* tetragonal ZrSiO4 [I41/amd, #141], Sn substituting for Si (Sn(Si)): DFT-HSE06 (remark: this charge state isn't settled) distance between Sn and its nearest neighbor O in the +4 charge state 1.90 Å, distance of the Sn atom from the lattice site, charge +4 1.76 Å, distance between Sn and its nearest neighbor O in the +3 charge state 1.88 Å, distance of the Sn atom from the lattice site, charge +3 1.46 Å, distance between Sn and its nearest neighbor O in the 0 charge state 1.87 Å, distance of the Sn atom from the lattice site, charge 0 0.00 Å
* interfacial N dangling bond backed by two Si and one Ga, with F added, in Si3N4 on the polar faces of GaN, GaN(0001)/a-Si3N4, Ga face, interface 1, distance 1.3 Å into a-Si3N4: DFT-HSE06 (remark: one site in one model; the passivant doesn't stay bonded at the defect; the defect moves or rebonds away from this site) total spin magnetization in charge state -1 1 μB, shortest bond length of the F atom, to Ga, charge state -1 1.982 Å, IAO charge of the F atom, charge state -1 -0.51 e, max. Hirshfeld spin per atom (N, q = -1) 0.49 μB
* single N atom inserted into amorphous Ti35Si22N43, averaged over supercells, no ZPE correction: DFT-r2SCAN (remark: not checked against measurements; a most stable site has a host atom moved to another place, and a lower one may have been missed; a learned potential made the glass) solution energy E_sol at the lowest-energy site (per atom, referenced to N2 gas) -2.07 eV
* wurtzite Al0.67Sc0.33N(0001) film sandwiched between two Mo(110) electrodes under short-circuit boundary conditions, 8 cation planes thick, ordered alloy with zigzag chains of the rarer cation, bcc Mo strained to fit the film, single domain, with Ga in place of all the outermost cations at its top interface, polarized toward the top interface, planes counted from the interface that the polarization points away from: r2SCAN+rVV10 (remark: not checked against measurements) DOS(EF) of cation plane 7 0.013 per eV per cation, DOS(EF) of cation plane 8 0.076 per eV per cation
* C at the Σ5 (210)[001] symmetric tilt grain boundary in fcc Ag, one solute atom per 0.75 nm²: DFT-r2SCAN (remark: this method missed its lab check) minimum segregation energy over all sites, relative to an interstitial site in bulk Ag (negative if bound) -0.34 eV
* cubic AlAs [F-43m, #216], under uniaxial strain perpendicular to (111), in-plane lattice parameters fixed: DFT-r2SCAN dilatation at 1.2% applied strain in tension 1.2 %, dilatation at 3% applied strain in tension 3.0 %, dilatation at 6% applied strain in tension 6.0 %, dilatation at 9% applied strain in tension 9.0 %, dilatation at 12% applied strain in tension 12.0 %, dilatation at 15% applied strain in tension 15.0 %
* amorphous InGaO_x (In/Ga = 1/5), O atom (bonded to 1 In and 2 Ga; 2.78 Å from the defect) at an O vacancy holding one H (charge +1; as H on metal; the missing O was bonded to 1 In and 2 Ga; nearest metals Ga at 1.8 Å, In at 2.3 Å, Ga at 3.0 Å, Ga at 3.6 Å and Ga at 3.7 Å): LAK on r2SCAN geometries (remark: such values missed their lab check; a learned potential made the glass; includes a lasting rearrangement of the glass) ¹⁷O quadrupolar coupling constant C_Q 5.10 MHz
* amorphous oxide with a metal composition of In:Ga:Zn = 3:1:2, In atom (bonded to 6 O and 1 H; to 6 O without the defect; 2.35 Å from the defect) at interstitial H (charge -1; as H on metal; nearest metals Ga at 1.7 Å, In at 1.9 Å, In at 2.3 Å, Zn at 3.2 Å and Ga at 3.5 Å): LAK on r2SCAN geometries (remark: such values missed their lab check, which had only other elements; a learned potential made the glass; usually not the lowest form at this charge) C_Q (e²qQ/h) of ¹¹⁵In -173 MHz
* substitutional nitrogen (N_O) near the interface in an amorphous SiO2-on-InGaZnO4 stack, both layers amorphous, 0.3 Å from interface 1 in a-SiO2, coordinated by 1 In, 1 Si and 1 Zn: DFT-r2SCAN (remark: one site in one model; a metastable level in HSE06; includes a wider rearrangement of the stack; not converged with the cell's size; the same calculation in HSE06 missed its lab check) ε(+3/+2) − E_VBM, a-InGaZnO4 1.13 eV, ε(+2/+1) − E_VBM, a-InGaZnO4 0.48 eV, ε(0/-1) − E_VBM, a-InGaZnO4 1.33 eV
* clean Ta(110), surface Ta atom (bonded to H and 10 Ta, and to C and Si of the adsorbate; 0.2 Å above the adsorbate-free surface's top heavy atom) beside the adsorbed product of the step SiHMe3 → SiMe3* + H*, areal coverage of 0.81 per square nanometer: RPBE ΔSCF on r2SCAN+rVV10 geometries (remark: its lab check passed, but had no case like this; the product may have lower forms) Ta 4f7/2 binding energy (referenced to the Fermi level, calibrated to one measured line) 22.08 eV, ΔBE(Ta 4f7/2) vs. the substrate peak 0.51 eV
* atomic B on the Ru(10-10) surface, 1.4 B atoms/nm², most stable site: rev-vdW-DF2 frequency ν of the softest of the three localized B modes with the host held fixed 354 cm-1, wavenumber ν̃ of the second highest of three localised boron vibrations in a static lattice 434 cm-1, highest of the three vibrational frequencies of B (host atoms fixed) 547 cm-1
* zinc-blende ZnS, complex of Ag substituting for Zn and H at an interstitial site (Ag(Zn)–H(i)), most stable configuration of each charge state: DD-r2SCAN (remark: the pair may not be bound; not checked against measurements) lowest eigenvalue of the elastic dipole tensor in charge state -2, with the Fermi level at the VBM (positive for lattice expansion) 5.0 eV, P2 (principal elastic dipole components ordered P1 ≤ P2 ≤ P3, positive = expansive), q = -2, EF = E_VBM 6.4 eV, largest principal value of the elastic dipole tensor in charge state -2 with the Fermi level at the VBM (positive for lattice expansion) 7.9 eV
* W on Ga's site near the interface of amorphous HfO2 on amorphous InGa3Zn2O8, 0.9 Å into the amorphous InGa3Zn2O8 from interface 2, at a site bonded to 4 O, Fermi level at the VBM of amorphous InGa3Zn2O8, against bcc W and α-Ga: DFT-HSE06 (remark: one site in one model; includes a wider rearrangement of the stack; a hybrid's energy for a metal is a doubtful reference; not checked against measurements) formation energy (q = +2) -4.29 eV
* gaseous AlMe2(NC4H8), name: dimethyl(pyrrolidino)aluminium: binary-encounter-Bethe (BEB) theory on G0W0 levels//ωB97X-D3(BJ) (remark: not checked against measurements) total cross section for ionization by electron impact at 10 eV 0.290 Å², total cross section for ionization by electron impact at 12 eV 1.05 Å², total cross section for ionization by electron impact at 15 eV 3.68 Å², total cross section for ionization by electron impact at 20 eV 9.07 Å², total cross section for ionization by electron impact at 30 eV 16.7 Å², total cross section for ionization by electron impact at 50 eV 22.5 Å²
* O2 on H-terminated GaN(0001) with 0.75 ML H relative to the top-layer Ga atoms, coverage 0.95 per nm², reacted: O2H (with H from the surface, on Ga): ωB97M-V//r2SCAN+rVV10 (remark: not checked against measurements; the slab has an unscreened polarization field; other products may be lower) reaction energy for chemisorption from the gas, with reaction at the surface (negative = exothermic) -2.52 eV
* diamond-cubic Ge [Fd-3m], Al on Ge's site next to interstitial F, at the measured lattice, charge -2, C3v symmetry: DFT-HSE06 bond length r(Al–F) at the defect centre (64-site cell, one-point Brillouin-zone sampling) 1.795 Å
* amorphous HfO2 with 6.7 OH per nm², band of the O-H stretch of OH bonded to Hf (one mode per cell) at the reacting site before the step O-H* + SiMe3(NMe2) → O-SiMe3* + HNMe2, 1.2 nm² cell: rev-vdW-DF2 (remark: one small patch, and a learned potential made the glass) mean bond length ⟨r⟩ of the stretching bonds 0.969 Å
* reaction Hf(cyclo[C(CH2)CHCHCHCH])* → Hf* + cyclo[C(CH2)CHCHCHCH]* on Si-terminated HfSi(210) (axes b < c < a): optB88-vdW//rev-vdW-DF2 (remark: this method puts whole depositions too far uphill) surface reaction energy ΔE, each adsorbate in its own cell 1.71 eV
* Mo((CH3)3CN)2(N(CH3)2)2* dissociating to Mo((CH3)3CN)2(N(CH3)2)* + N(CH3)2* on Mo(110) with θ(Si) = 11.4 nm⁻², lateral cell area: 1.75 nm²: rev-vdW-DF2 (remark: the surface itself rearranges) stretched Mo-N bond length in the TS geometry (bond breaking) 3.24 Å, magnitude of the imaginary frequency at the transition state in the rigid-slab approximation 164 cm-1, Q_ads^TS (Bader, net) -1.98 e, zero-point energy correction to the forward activation energy -0.06 eV
* gaseous IrO(hfac)(CO)2, hfac: hexafluoroacetylacetonate: r2SCAN-D4//ωB97X-D3(BJ) E(triplet) − E(singlet) 42.8 kJ mol⁻¹
* ordered Hf0.5Zr0.5O2 [Pc, #7], complex of N substituting for O and Y substituting for Hf (N(O)–Y(Hf)), polar orthorhombic phase, Hf and Zr in alternate (001) planes, charge +3, spin 1/2, on the O site with 2 Hf and 1 Zr at a mean 2.11 Å, about C1 symmetry, nucleus: O with 1 N at 1.33 Å, 2 Zr at 2.24 to 2.27 Å and 1 Hf at 2.70 Å, 1.33 Å from the atom with the most spin: DFT-HSE06 ¹⁷O HFC principal value Aii (lowest in magnitude) 14.7 MHz, intermediate-magnitude principal value of the ¹⁷O hyperfine tensor 16.9 MHz, largest-magnitude principal value of the ¹⁷O hyperfine tensor -100 MHz, core correction A1c to the ¹⁷O Fermi-contact hyperfine coupling 30.6 MHz
* C diffusion along the coincidence interface of Ru(0001) with β-Si3N4(0001), matched at 25:3 surface cells, rotated by 30°, Si3N4 strained by 2.6% and 2.6%: RPBE (remark: the same calculation in r2SCAN missed its lab check; an idealized interface) migration activation energy Em of the C interstitial along [2-1-10] 1.50 eV, migration activation energy Em of the C interstitial along [01-10] 1.50 eV
* the reaction CH2C(CH)CH2* → CH2C(C)CH2* + H* on Al-terminated Ni2Al3(10-11): harmonic transition-state theory on RPBE//rev-vdW-DF2 log₁₀ of the forward rate constant kf (s⁻¹) at 200 °C -3.8, log₁₀ of the forward rate constant kf (s⁻¹) at 300 °C -0.8, log₁₀ of the forward rate constant kf (s⁻¹) at 400 °C 1.4, log10 kb (s⁻¹ per site, unit coverages) at 300 °C -0.4
* amorphous oxide with a metal composition of In:Ga:Zn = 2:3:1, O atom (bonded to 2 Ga and 1 Zn; 2.56 Å from the defect) at interstitial H (charge -1; as a hydroxyl; nearest metals Ga at 2.3 Å, Zn at 2.5 Å, Zn at 2.8 Å, Ga at 2.9 Å and In at 2.9 Å): DFT-r2SCAN (remark: such values missed their lab check; a learned potential made the glass; it may ionize in a larger cell; metals trap two of the electrons, and in HSE06 such forms are almost never as stable as charge +1) ¹⁷O quadrupolar coupling constant C_Q 4.72 MHz, EFG asymmetry parameter η 0.22
* Ti_Mo–V_Te complex in free-standing monolayer 2H-MoTe2: DFT-HSE06 (remark: may be a broken-symmetry spin state; such sites, shapes and spins missed their lab check) total spin moment, charge state -1 1 μB
* Zn_Sc at the Σ5 (310)[001] STGB in L1₂ Al3Sc, one solute per 1.06 nm² of boundary area: DFT-PBEsol (remark: not checked against measurements) Rice-Wang change in work of separation per solute atom, solute at its most stable site on either fracture surface (negative if embrittling) -0.56 eV
* Zn at the Σ3 symmetric tilt boundary with (111) boundary plane and [1-10] tilt axis in fcc Rh, one solute per 0.75 nm² of boundary area: DFT-PBEsol (remark: the same calculation in r2SCAN missed its lab check) segregation energy at the most stable site, relative to a substitutional site in bulk Rh (negative = favorable segregation) -0.11 eV
* m-ZrO2, complex of Sr substituting for Zr and an O vacancy (Sr(Zr)–V(O)), charge -1, spin 1/2, on the O site with 3 Zr at a mean 2.09 Å, about C1 symmetry, nucleus: O with 3 Zr at 2.07 to 2.15 Å, 2.15 Å from the atom with the most spin: PBEsol on HSE06 geometries (remark: the sign means little, as η is near 1) e²qQ/h for ¹⁷O 0.82 MHz
* amorphous Ga2O3, O atom (bonded to 3 Ga; 3.46 Å from the defect) at interstitial H (charge +1; as a hydroxyl; nearest metals Ga at 2.4 Å, Ga at 2.5 Å, Ga at 3.0 Å, Ga at 3.1 Å and Ga at 3.2 Å): LAK on r2SCAN geometries (remark: such values missed their lab check; a learned potential made the glass) ¹⁷O quadrupolar coupling constant C_Q 4.58 MHz
* MoSi2 [I4/mmm], free-standing 2 nm diameter [110] nanowire, 106 atoms per repeat, as Mo36Si70: RPBE on rescaled r2SCAN geometries (remark: this method missed its lab check on elements' work functions) Φ 4.22 eV
* bare hexagonal La2O3(0001), ordered monolayer of the thiol C18H38S (R-SH → RS* + H*, R = octadecyl, H* on a surface anion): rev-vdW-DF2 (remark: this kind of calculation missed its lab check; at one density or more, includes a rearrangement of the surface) most stable coverage by energy per molecule (among 2.99, 3.74 and 4.99) 3.74 molecules/nm²
* reaction Ir(MeCp)(cod)* → Ir(cyclo[C(CH2)CHCHCHCH])(cod)* + H* on Ir(111) precovered with 5.0 O per nm², 1.61 nm² cell, cod: 1,5-cyclooctadiene: r2SCAN+rVV10//rev-vdW-DF2 (remark: the same calculation in rev-vdW-DF2 missed its lab check on clean surfaces' barriers) barrier height from the adsorbed reactant to the transition state 0.56 eV, transition-state energy relative to that on the clean surface, both referenced to the gas phase -0.21 eV